the gas-phase reaction Fe(C6H6)(chd) → Fe(chd) + C6H6, chd: 1,3-cyclohexadiene
functional: ωB97M-V//PBE0-D3(BJ)
remark: not checked against measurements; unsure, as CCSD(T) disagrees
BDE_298: 208.3 kJ/mol
G(products) − G(reactants) at 298 K and 1 bar: 147 kJ/mol
G(products) − G(reactants) at 500 K and 1 bar: 105 kJ/mol
G(products) − G(reactants) at 700 K and 1 bar: 64 kJ/mol

gas-phase reaction WF5(NEt2) → WF5 + NEt2
functional: ωB97M-V//PBE0-D3(BJ)
remark: not checked against measurements; unsure, as CCSD(T) disagrees
BDE_298: 286.1 kJ/mol
G(products) − G(reactants) at 298 K and 1 bar: 222 kJ/mol
G(products) − G(reactants) at 500 K and 1 bar: 179 kJ/mol
G(products) − G(reactants) at 700 K and 1 bar: 137 kJ/mol

gas-phase reaction MoO2Cl2 → MoOCl2 + O
functional: PBE0-D3(BJ)
remark: not checked against measurements
BDE_298: 571.6 kJ/mol
ΔS(298 K, 1 bar) for the reaction: 160 J/(mol K)

the gas-phase reaction Si(NMe2)(OMe)3 → Si(OMe)3 + NMe2
functional: PBE0-D3(BJ)
remark: not checked against measurements
BDE_298: 405.9 kJ/mol
ΔS(298 K, 1 bar) for the reaction: 194 J/(mol K)